1. decomposition of CH$_3$NH$_2$* into CH$_3$NH* and H* over the Mo/Si-terminated (110) facet of MoSi$_2$ in its tetragonal phase: rev-vdW-DF2 (remark: this method missed its lab check) activation barrier from the adsorbed reactant 1.43 eV, energy of the transition state relative to the gas-phase reactant 0.06 eV
2. *Hf(NH$_3$)Cl → *Hf(NH$_3$) + *Cl on the Hf/N-terminated HfN(100) facet: optB88-vdW//rev-vdW-DF2 (remark: the same calculation in rev-vdW-DF2 missed its lab check) activation barrier from the adsorbed reactant 0.61 eV
3. the reaction Ru(Me-amd)(CO)2* → Ru(CO)2* + Me-amd* on Al/Ru-terminated RuAl(110), Me-amd: N,N'-dimethylacetamidinate: optB88-vdW//rev-vdW-DF2 (remark: the same calculation in rev-vdW-DF2 missed its lab check; only an estimate, as no saddle converged) activation barrier from the adsorbed reactant 0.71 eV
4. cleavage of AlCl₂I* into AlClI* and Cl* on the Al/Cu-terminated (101) surface of θ-phase CuAl₂: optB88-vdW//rev-vdW-DF2 (remark: the same calculation in rev-vdW-DF2 missed its lab check) activation barrier from the adsorbed reactant 0.07 eV, energy of the transition state relative to the gas-phase reactant -1.66 eV